Task: estimate the vdW-DF2 result for RuO4 adsorbate on TiN(111) capped with a saturated NH layer in place of the next N layer (coverage 1.08 per nm², intact) (remark: an idealized termination; a bond of the surface opens).
Answer: shortest O-Ti bond length between adsorbate and surface 1.95 Å